First-principles data

SiSbTe3 (space group Cm)
functional: LDA
mean density of states in a window of roughly ±0.4 eV centred on E_F: 0.440 states/eV per atom

(11-20) AcCuF6 surface (space group R-3m, #166), 10.7 Å thick
functional: vdW-DF2
valence band maximum below the vacuum level: 8.96 eV

Sr2CaAg6, (10-10) film, about 7 Å thick ({11-20} on the underlying hexagonal axes)
functional: HSE
remark: doubtful: the k-mesh, or the interpolation on it, may be too coarse
mean density of states in a window of roughly ±0.2 eV centred on E_F: 0.247 states/eV per atom

Sc6O3N2 (space group C2/m, #12)
functional: r²SCAN
mean atomic volume: 12.3 A^3/atom

(11-20) NaGaSi surface (space group P63/mmc, #194), 6.1 Å thick
functional: HSE
electron affinity (EA): 4.20 eV

Ca2MgZn4Ge3 (space group P-4m2, #115), In on the Mg site (In_Mg), 1 of 4 replaced
functional: BEEF-vdW
mean density of states in a window of roughly ±0.4 eV centred on E_F: 0.212 states/eV per atom

Mg2CuAs2O8 (space group P-1, #2), neutral O vacancy (V_O) (site 4 of 4), supercell of 26 atoms
functional: SOGGA
cell spin magnetic moment: 2 μ_B
largest local spin magnetic moment μ_spin: 0.598 μ_B

(10-10) Pd5Zn surface (space group P-62m, #189), 8.2 Å thick
functional: GGA-PBEsol
surface formation energy: 1.98 J m⁻²

Ba6IrPtAu2 (space group R3, #146), Hg on the Au site (Hg_Au) (site 2 of 2), 25% Hg substitution
functional: HSE
mean density of states in a window of roughly ±0.4 eV centred on E_F: 0.568 states/eV per atom

CuGa3AsPTe2 (space group I212121)
functional: HSE
mixing energy relative to CuGa3As2Te2 and CuGa3P2Te2 in the P-4m2 structure: 0.745 meV/atom

CoNiAs (space group F-43m)
functional: GGA-PBEsol
softest optical mode frequency at q = 0 (negative if unstable): 242.6 1/cm

PtB (space group R-3m), Ni substituting for Pt, 1 in 14
functional: GGA-PBEsol
remark: doubtful
mean density of states in a window of roughly ±0.4 eV centred on E_F: 0.226 states/eV per atom

MgY3Ir3Zn2 (space group Amm2, #38)
functional: r²SCAN
mean density of states in a window of roughly ±0.2 eV centred on E_F: 0.474 states/eV per atom

WPt3Ni (space group C2/c)
functional: GGA-PBEsol
mean density of states in a window of roughly ±0.2 eV centred on E_F: 0.840 states/eV per atom
Hill-averaged shear modulus G_H: 122.0 GPa
isotropic Young's modulus in the Voigt–Reuss–Hill (VRH) scheme: 321.8 GPa
ν_VRH: 0.319
polycrystalline longitudinal sound velocity: 4.864 km s⁻¹
v_t (polycrystal): 2.508 km s⁻¹

δ′-NbN, Cu on the Nb site (Cu_Nb), 1 of 18 replaced
functional: GGA-PBEsol
ΔE_sub: 3.55 eV

Na2Li2IrO4 (space group C2/m), (001) surface, 18.0 Å film
functional: r²SCAN
magnetic moment per atom: 0.11 μ_B/atom

Al6C3N2 (space group R-3m, #166), Ga on the Al site (Ga_Al) (next to 3 C), 1 of 24 replaced
functional: HSE
ΔE_sub: 1.29 eV

Co3Si (space group P63/mmc, #194), Nb on the Co site (Nb_Co), 1 of 18 replaced
functional: GGA-PBEsol
ΔE_sub: 0.19 eV

monoclinic AlNbO4, Au on the Al site (Au_Al), 1 of 6 replaced
functional: HSE
lattice constant a: 12.47 Å
unit-cell parameter b: 3.763 Å
c-axis lattice parameter: 6.516 Å
mean dopant–neighbour distance over the 6 closest atoms: 2.133 Å
change in average atomic volume: 3.557 %

CuAgGeS3 (space group P1, #1)
functional: HSE
calculated band gap: 0.70 eV

CoAu3Al6 (space group P3m1), Cd substituting for Au (next to 7 Al), 1 in 12
functional: BEEF-vdW
ΔE_sub: 1.94 eV

ScZr2ZnN (space group P4/mmm, #123), neutral O interstitial defect (O_i), 30-atom simulation cell, with respect to the elemental phases
functional: SevenNet-0 (machine-learned potential)
formation energy E_f: -4.77 eV

Ba4C2N4Br2ICl (space group P1)
functional: HSE
mean atomic volume: 27.4 A^3/atom

Sn5Ge5Si2 (space group P3m1, #156), As on the Ge site (As_Ge) (site 1 of 5), 1 of 15 replaced
functional: r²SCAN
remark: doubtful
ΔE_sub: 0.20 eV

Rb2MgZnAu2Te4 (space group C222)
functional: HSE
mean atomic volume: 34.7 A^3/atom

L12 Pt3Sn (space group Pm-3m), Mo substituting for Sn, 1 in 8
functional: r²SCAN
lattice constant a: 4.017 Å
mean dopant–neighbour distance over the 12 closest atoms: 2.791 Å
change in average atomic volume: -0.618 %

Rb2PdH2 (space group I4/mmm), (110) surface, 9.0 Å film
functional: r²SCAN
surface formation energy: 0.22 J m⁻²

(11-20) KTe surface (space group P63/mmc, #194), 13.9 Å thick
functional: N12
remark: doubtful: it includes the strain energy of another functional's geometry
surface formation energy: 0.19 J m⁻²

Zr3NbAl2C2 (space group P3m1, #156)
functional: PET-OMAD-S (machine-learned potential)
softest optical mode frequency at q = 0 (negative if unstable): 69.21 1/cm

Li3TaO4 (space group I-43m, #217), Zn on the Li site (Zn_Li), 1 of 12 replaced
functional: GGA-PBEsol
cell spin magnetic moment: 0.999 μ_B
largest local spin magnetic moment μ_spin: 0.362 μ_B

Ca3PBr3 (space group Pm-3m)
functional: HSE
Hill-averaged shear modulus G_H: 25.59 GPa
isotropic Young's modulus in the Voigt–Reuss–Hill (VRH) scheme: 62.88 GPa
second-order elastic constant C11: 88.73 GPa
second-order elastic constant C12: 13.57 GPa
second-order elastic constant C44: 19.69 GPa
ν_VRH: 0.229

(010) Ge6TeSe5 surface (space group Cm, #8), 5.9 Å thick
functional: r²SCAN
electron affinity (EA): 4.20 eV